Simulation summary

Task: estimate the ωB97M-V//ωB97X-D3(BJ) result for the gas-phase dissociative ionization e⁻ + SiMe3(NHtBu) → SiMe2(NHtBu) + CH3⁺ + 2 e⁻ (remark: not checked against measurements).
Answer: thermochemical threshold at 0 K 13.71 eV

Task: estimate the r²SCAN-D4//ωB97X-D3(BJ) result for the gas-phase dissociative electron attachment e⁻ + GaH2(NMe3) → GaH2⁻ + NMe3 (remark: not checked against measurements).
Answer: thermochemical threshold at 0 K -0.12 eV

Task: estimate the r²SCAN-D4//ωB97X-D3(BJ) result for the gas-phase dissociative ionization e⁻ + LaCp2 → LaCp⁺ + Cp + 2 e⁻ (remark: not checked against measurements).
Answer: thermochemical threshold at 0 K 8.94 eV

Q: What does ωB97M-V//ωB97X-D3(BJ) give for the gas-phase dissociative ionization e⁻ + NiHF → NiH + F⁺ + 2 e⁻ (remark: not checked against measurements)?
A: The thermochemical threshold at 0 K is 21.71 eV.

Q: What does r²SCAN-D4//ωB97X-D3(BJ) give for the gas-phase electron-impact dissociative ionization WCl5 + e⁻ → Cl⁺ + WCl4 + 2e⁻ (remark: not checked against measurements)?
A: The thermochemical threshold at 0 K is 15.95 eV.

Q: What does CCSD(T)//ωB97X-D3(BJ) give for I⁻ formation from gas-phase NbI by electron attachment with loss of atomic Nb (remark: not checked against measurements)?
A: The thermochemical threshold at 0 K is 0.22 eV.

Q: What does CCSD(T)//ωB97X-D3(BJ) give for the gas-phase ion-pair formation e⁻ + GeH2(PH3) → GeH2⁻ + PH3⁺ + e⁻ (remark: not checked against measurements)?
A: The thermochemical threshold at 0 K is 9.54 eV.

Q: What does PBE0-D3(BJ)//ωB97X-D3(BJ) give for dissociative electron attachment to gas-phase IrH(CO) producing IrH⁻ and CO (remark: not checked against measurements)?
A: The thermochemical threshold at 0 K is 1.36 eV.

Q: What does B2GP-PLYP-D3(BJ)//ωB97X-D3(BJ) give for the gas-phase dissociative ionization e⁻ + FeOF → FeO⁺ + F + 2 e⁻ (remark: not checked against measurements; a ground state's spin is unsure)?
A: The thermochemical threshold at 0 K is 13.54 eV.

Task: estimate the r²SCAN-D4//ωB97X-D3(BJ) result for the gas-phase dissociative ionization e⁻ + As(NCO)3 → As(NCO)2⁺ + NCO + 2 e⁻ (remark: not checked against measurements).
Answer: thermochemical threshold at 0 K 11.24 eV

Q: What does B2GP-PLYP-D3(BJ)//ωB97X-D3(BJ) give for the gas-phase ion-pair process e⁻ + TiF2(OH) → TiF2⁺ + OH⁻ + e⁻ (remark: not checked against measurements)?
A: The thermochemical threshold at 0 K is 11.33 eV.

Q: What does r²SCAN-D4//ωB97X-D3(BJ) give for the gas-phase ion-pair formation e⁻ + MoCp(allyl)(CO) → MoCp(CO)⁺ + allyl⁻ + e⁻ (remark: not checked against measurements; a ground state's spin is unsure)?
A: The thermochemical threshold at 0 K is 9.35 eV.

Task: estimate the r²SCAN-D4//ωB97X-D3(BJ) result for the gas-phase ion-pair formation e⁻ + AlMe3(NHMe2) → AlMe2(NHMe2)⁺ + CH3⁻ + e⁻ (remark: not checked against measurements).
Answer: thermochemical threshold at 0 K 8.33 eV

Q: What does CCSD(T)//ωB97X-D3(BJ) give for the gas-phase electron-impact dissociative ionization e + SiF2I → SiF2⁺ + I + 2e (remark: not checked against measurements)?
A: The thermochemical threshold at 0 K is 11.83 eV.

Task: estimate the ωB97M-V//ωB97X-D3(BJ) result for the Cl⁻ + SSCl⁺ ion-pair channel of gas-phase S2Cl2 under electron impact (parent molecule: disulfur dichloride) (remark: not checked against measurements).
Answer: thermochemical threshold at 0 K 7.70 eV

Q: What does r²SCAN-D4//ωB97X-D3(BJ) give for the gas-phase dissociative ionization e⁻ + InH(OtBu) → InH + OtBu⁺ (rearranged) + 2 e⁻ (remark: not checked against measurements)?
A: The thermochemical threshold at 0 K is 7.94 eV.

Q: What does B2GP-PLYP-D3(BJ)//ωB97X-D3(BJ) give for gas-phase negative ion formation via e⁻ + RhF4 → RhF3⁻ + F (remark: not checked against measurements; a ground state's spin is unsure)?
A: The thermochemical threshold at 0 K is -0.81 eV.

Task: estimate the PBE0-D3(BJ)//ωB97X-D3(BJ) result for the gas-phase dissociative ionization e⁻ + PMe2(NCO) → PMe2 + NCO⁺ + 2 e⁻ (remark: not checked against measurements).
Answer: thermochemical threshold at 0 K 15.56 eV

Q: What does PBE0-D3(BJ)//ωB97X-D3(BJ) give for the gas-phase dissociative ionization e⁻ + GeH3(NEt2) → GeH3⁺ + NEt2 + 2 e⁻ (remark: not checked against measurements)?
A: The thermochemical threshold at 0 K is 10.81 eV.

Q: What does ωB97M-V//ωB97X-D3(BJ) give for the gas-phase dissociative ionization e⁻ + CBr2I2 → CBrI2 + Br⁺ + 2 e⁻?
A: The thermochemical threshold at 0 K is 13.88 eV.

Q: What does r²SCAN-D4//ωB97X-D3(BJ) give for the gas-phase dissociative ionization e⁻ + Ta(OEt)3 → Ta(OEt)2 + OEt⁺ (rearranged) + 2 e⁻ (remark: not checked against measurements; a ground state's spin is unsure)?
A: The thermochemical threshold at 0 K is 11.06 eV.

Task: estimate the PBE0-D3(BJ)//ωB97X-D3(BJ) result for the ionizing electron–InH3(NH3) collision producing InH3 + NH3⁺ + 2e in the gas phase (remark: not checked against measurements).
Answer: thermochemical threshold at 0 K 10.73 eV

Q: What does ωB97M-V//ωB97X-D3(BJ) give for the gas-phase dissociative ionization e⁻ + Si(tBu)F3 → SiF3⁺ + tBu + 2 e⁻ (remark: not checked against measurements)?
A: The thermochemical threshold at 0 K is 12.99 eV.

Task: estimate the PBE0-D3(BJ)//ωB97X-D3(BJ) result for the ionizing electron–RuF2(CO)4 collision producing RuF2(CO)3 + CO⁺ + 2e in the gas phase (remark: not checked against measurements).
Answer: thermochemical threshold at 0 K 14.98 eV

Q: What does B2GP-PLYP-D3(BJ)//ωB97X-D3(BJ) give for the gas-phase dissociative electron attachment e⁻ + GeMe2I → GeMeI + CH3⁻ (remark: not checked against measurements)?
A: The thermochemical threshold at 0 K is 1.78 eV.

Task: estimate the CCSD(T)//ωB97X-D3(BJ) result for the gas-phase electron-impact dissociative ionization CH2ClBr + e⁻ → Br⁺ + CH2Cl + 2e⁻.
Answer: thermochemical threshold at 0 K 14.36 eV

Task: estimate the PBE0-D3(BJ)//ωB97X-D3(BJ) result for the gas-phase dissociative ionization e⁻ + MoO2F → MoO2 + F⁺ + 2 e⁻ (remark: not checked against measurements).
Answer: thermochemical threshold at 0 K 23.17 eV

Q: What does ωB97M-V//ωB97X-D3(BJ) give for the loss of F⁻ from PH2F on gas-phase electron attachment to leave neutral PH2 (remark: not checked against measurements)?
A: The thermochemical threshold at 0 K is 1.46 eV.

Q: What does PBE0-D3(BJ)//ωB97X-D3(BJ) give for the gas-phase dissociative electron attachment e⁻ + AlMe3(PH3) → AlMe2(PH3) + CH3⁻ (remark: not checked against measurements)?
A: The thermochemical threshold at 0 K is 3.42 eV.

Q: What does PBE0-D3(BJ)//ωB97X-D3(BJ) give for the gas-phase ion-pair formation e⁻ + AlMeEt → AlMe⁺ + C2H5⁻ + e⁻ (remark: not checked against measurements)?
A: The thermochemical threshold at 0 K is 9.75 eV.

Q: What does CCSD(T)//ωB97X-D3(BJ) give for the F⁻ + NbCl2⁺ ion-pair channel of gas-phase NbFCl2 under electron impact (remark: not checked against measurements)?
A: The thermochemical threshold at 0 K is 10.59 eV.

Q: What does ωB97M-V//ωB97X-D3(BJ) give for the F⁻ + AlF2⁺ ion-pair channel of gas-phase AlF3 under electron impact (remark: not checked against measurements)?
A: The thermochemical threshold at 0 K is 11.88 eV.